DFT results

compound & space group & system & theory & remark & result \\
\hline
hexagonal Li2Pd & P6/mmm & - & HSE06 & not checked against measurements; the lattice has imaginary phonons at 295 K in one or more functionals & ballistic conductance per unit area across the (0001) plane 0.823 ×10¹⁵ S/m²; ballistic conductance per unit area across the (10-10) plane 0.435 ×10¹⁵ S/m²; ballistic conductance per unit area across the (11-20) plane 0.419 ×10¹⁵ S/m²; ballistic conductance per unit area across the (10-11) plane 0.716 ×10¹⁵ S/m²; direction-averaged specific Sharvin conductance 0.594 ×10¹⁵ S/m² \\
orthorhombic NiP2Ta & Pnma & r2SCAN-optimized geometry with lattice parameters b < a < c & r2SCAN & - & ballistic conductance per unit area across the (111) plane 0.303 ×10¹⁵ S/m² \\